{"compound": "Ba2SrWO6", "space_group": "C2/m", "method": "r2SCAN", "field gradient Vzz (Ba) [×10²¹ V/m²]": -6.19, "field gradient's asymmetry (Ba)": 0.79, "quadrupole coupling size (Ba) [MHz]": 35.3, "highest NQR line (Ba) [MHz]": 19.4, "field gradient Vzz (Sr) [×10²¹ V/m²]": -2.62, "field gradient's asymmetry (Sr)": 0.58}
{"compound": "Mg3PtGa3Si2", "space_group": "No. 189", "method": "r2SCAN", "field gradient Vzz (Mg) [×10²¹ V/m²]": -0.76, "field gradient's asymmetry (Mg)": 0.20, "quadrupole coupling size (Mg) [MHz]": 3.64, "highest NQR line (Mg) [MHz]": 1.09, "field gradient Vzz (Ga) [×10²¹ V/m²]": -2.83, "field gradient's asymmetry (Ga)": 0.86}
{"compound": "PuSn2Sb", "space_group": "P4/mmm", "method": "r²SCAN+rVV10", "field gradient Vzz (Sn) [×10²¹ V/m²]": 18.6, "field gradient's asymmetry (Sn)": 0.22, "field gradient Vzz (Sb) [×10²¹ V/m²]": 29.0, "field gradient's asymmetry (Sb)": 0.01, "quadrupole coupling size (Sb) [MHz]": 381, "highest NQR line (Sb) [MHz]": 114}
{"compound": "KGe", "space_group": "I41/acd", "method": "r2SCAN", "field gradient Vzz (Ge) [×10²¹ V/m²]": -3.04, "field gradient's asymmetry (Ge)": 0.70, "quadrupole coupling size (Ge) [MHz]": 14.4, "highest NQR line (Ge) [MHz]": 2.30}
{"compound": "C12H10CuIN4", "space_group": "P-1", "method": "r²SCAN+rVV10", "field gradient Vzz (Cu) [×10²¹ V/m²]": 14.2, "field gradient's asymmetry (Cu)": 0.51, "quadrupole coupling size (Cu) [MHz]": 75.4, "highest NQR line (Cu) [MHz]": 39.3, "field gradient Vzz (I) [×10²¹ V/m²]": 16.1, "field gradient's asymmetry (I)": 0.24}
{"compound": "Mo3SeBr7", "space_group": "P3m1", "method": "r²SCAN+U+rVV10", "field gradient Vzz (Mo) [×10²¹ V/m²]": -1.26, "field gradient's asymmetry (Mo)": 0.54, "quadrupole coupling size (Mo) [MHz]": 0.673, "highest NQR line (Mo) [MHz]": 0.192, "field gradient Vzz (Se) [×10²¹ V/m²]": -8.17, "field gradient's asymmetry (Se)": 0.00}
{"compound": "Ti4AuZnN2", "space_group": "No. 187", "method": "r2SCAN", "field gradient Vzz (Zn) [×10²¹ V/m²]": -10.2, "field gradient's asymmetry (Zn)": 0.00, "quadrupole coupling size (Zn) [MHz]": 30.0, "highest NQR line (Zn) [MHz]": 8.99, "field gradient Vzz (N) [×10²¹ V/m²]": -0.17, "field gradient's asymmetry (N)": 0.00}
{"compound": "BaMg2PtSi", "space_group": "No. 107", "method": "r2SCAN", "field gradient Vzz (Ba) [×10²¹ V/m²]": 12.7, "field gradient's asymmetry (Ba)": 0.00, "quadrupole coupling size (Ba) [MHz]": 72.8, "highest NQR line (Ba) [MHz]": 36.4, "field gradient Vzz (Mg) [×10²¹ V/m²]": 0.89, "field gradient's asymmetry (Mg)": 0.30}